Calculated properties

1. TaVGe (P-62m): MS-B86bl density of states within about 0.2 eV of the Fermi level 0.320 states/eV per atom, spin polarisation near the Fermi level -24.87 %, largest spin moment on one atom 1.273 μB
2. Sr2HfNiO6 (P4/mmm), (110) biaxial strain, ε = -2.25%: PBEsol (remark: doubtful: the average over energy may be far from the value at the Fermi level itself, and can even change the other way) density of states within about 0.2 eV of the Fermi level 0.768 states/eV per atom
3. Ni5Co2Sn (I4/mmm): r2SCAN density of states within about 0.2 eV of the Fermi level 0.787 states/eV per atom, spin polarisation near the Fermi level -56.30 %, largest spin moment on one atom 2.021 μB
4. delta-AuSn (P63/mmc): AM05 density of states within about 0.2 eV of the Fermi level 0.330 states/eV per atom, mean Fermi velocity 11.71 10⁵ m/s
5. BaLiSi (P63/mmc), keeping the BaZnSi lattice: PBEsol density of states within about 0.2 eV of the Fermi level 0.920 states/eV per atom
6. Sc2C (P-3m1), (0001) biaxial strain, ε = -1.5%: r2SCAN+rVV10 density of states within about 0.2 eV of the Fermi level 0.715 states/eV per atom, mean Fermi velocity 2.255 10⁵ m/s, energy relative to the unstrained cell 6.728 meV/atom, mean in-plane stress, positive in tension -4.097 GPa
7. Nb4VCo5 (P4/mmm), on the lattice of Nb4VRh5: GAM density of states within about 0.2 eV of the Fermi level 1.409 states/eV per atom
8. GeS2 (P63/mmc): LDA density of states within about 0.2 eV of the Fermi level 0.472 states/eV per atom
9. Pt4Si5 (I4/mmm): r2SCAN density of states within about 0.2 eV of the Fermi level 0.478 states/eV per atom
10. Co3Al (P4/mmm): PBEsol (remark: doubtful) density of states within about 0.2 eV of the Fermi level 1.256 states/eV per atom, mean Fermi velocity 2.145 10⁵ m/s
11. VNi4S4 (I-42m), on the lattice of HfNi4S4: BLYP density of states within about 0.2 eV of the Fermi level 1.159 states/eV per atom
12. K2ZnCoH6 (P-3m1): LDA density of states within about 0.2 eV of the Fermi level 0.311 states/eV per atom, largest spin moment on one atom 0.000 μB
13. WAsBi (I4/mmm): rev-vdW-DF2 density of states within about 0.2 eV of the Fermi level 0.728 states/eV per atom
14. Au2Ag2Ga (P4/mbm): PBEsol density of states within about 0.2 eV of the Fermi level 0.319 states/eV per atom
15. Ni8Al (I4/mmm): HISS density of states within about 0.2 eV of the Fermi level 0.188 states/eV per atom, spin polarisation near the Fermi level 9.26 %, largest spin moment on one atom 0.780 μB
16. MAX-phase Mo2GaC, -2.4% axial strain along [0001] at fixed cross-section: r2SCAN density of states within about 0.2 eV of the Fermi level 0.518 states/eV per atom, energy relative to the unstrained cell 7.452 meV/atom, uniaxial stress, positive in tension -7.791 GPa